Formula; Symmetry; Case; Functional; Result; experimental value
lanthanum molybdenum oxide (La2MoO6); I41/acd; -; r2SCAN; "density ρ 5.78 g/cm3; energy relative to competing phases -56 meV atom⁻¹; cohesion energy 6.57 eV per atom"; -
Sn3W2O9; P21/c; (010) surface; r2SCAN; E_vac − E_VBM 7.23 eV; -
scandium titanium nitride (ScTi3N3); Pm-3m; -; r2SCAN; magnetic moment 0.16 μ_B/atom; -
lead rhenium oxide (Pb2Re2O9); I-4; -; r2SCAN; ΔEf -1.65 eV per atom; -
potassium magnesium aluminum phosphide (KMgAl2P3); P63mc; -; HSE06; ΔEf -0.65 eV per atom; -
Ba-Ca compound BaCa2; Fd-3m; -; LDA; spin-fluctuation contribution μs to the electron-electron repulsion 0.32; -
Ni3Ti-type ZrPt3; -; -; r2SCAN+rVV10; "modulus of rigidity 113 GPa; elastic modulus 296 GPa"; -
Li-Bi compound Li4Bi3; Immm; wavelength: 633, thickness: 10; r2SCAN, for the best-conducting or the mean polarisation; first plasmon energy Ep (best-conducting or mean polarisation) 3.64 eV; -
lanthanum copper bismuth antimonide (La3Cu3BiSb3); R3c; -; r2SCAN; ΔEf -0.91 eV per atom; -
Be2SiTe4; I-42m; -; HSE06; theoretical direct band gap 1.82 eV; -
barium scandium nitride (Ba3ScN3); C2/m; -; HSE06; theoretical direct band gap 1.69 eV; -
phenakite-type beryllium phosphorus nitride; -; -; r2SCAN; "modulus of rigidity 149 GPa; elastic modulus 370 GPa"; -
KSb2O4; Fd-3m; -; r2SCAN+rVV10; "a-axis plasma frequency 0.50 eV; b-axis plasma energy ħω_p 0.50 eV; intraband plasma frequency for c-axis polarisation 0.50 eV; maximum plasma frequency over all directions 0.50 eV"; -
CuAlO2; P63/mmc; -; r2SCAN; "a-axis lattice thermal conductivity at 300 K (r2SCAN, phonon BTE) 53.18 W/(m·K); phonon thermal conductivity along b at 300 K from r²SCAN Boltzmann transport calculations 53.18 W/(m·K); c-axis lattice thermal conductivity at 300 K from the Boltzmann transport equation with r2SCAN 86.12 W/(m·K); phonon MFP at 50% of cumulative κL at 300 K from the Boltzmann transport equation with r2SCAN 98.8 nm; isotopically pure average lattice thermal conductivity at 300 K (r2SCAN, BTE) 65.41 W/(m·K); τ_4ph⁻¹/τ_tot⁻¹ for heat-carrying modes (r2SCAN-BTE, T = 300 K) 6.0 %"; CuAlO2 (delafossite, R-3m): thermal conductivity = 3.5 W/(m K) (298 K), thermal conductivity = 3.5 W/(m K) (298 K, bulk material)
Cr2S3; R-3c; -; r2SCAN; ΔEf -1.05 eV per atom; Cr2S3 (phase not stated): formation enthalpy = -432.3 kJ/mol (298.15 K)
beryllium phosphide (Be3P2); P-421m; -; r2SCAN+rVV10; theoretical band-gap energy 0.17 eV; -